Calculated properties

Within r²SCAN, cleavage through a sheet of Al on Si sites in the (111) plane of Si (Fd-3m) (1.95 Al per nm² or 1 per 4 primitive cells of the plane, neutral cell, cut between atomic planes 2.36 Å apart, with Al on the relaxed surface after cleaving) (remark: may depend on the slab's thickness; on a k-mesh that may miss the band edges) is found to have a calculated slab E_g (incl. surface states) of 0.17 eV.